The band of the Si-H stretch of SiH bonded to three Si (one mode per cell) at the reacting site before the step O-H* + HfCl4 → O-HfCl3* + HCl on silicon (100)-(2×1) surface with one OH group and one hydrogen atom per dimer and the groups lined up on one side of the row (slab model with a cell area of 1.2 nm²) was studied in rev-vdW-DF2 (remark: not checked against measurements), where its integrated IR absorption intensity per cell, polarised along the surface normal equals 18 km/mol.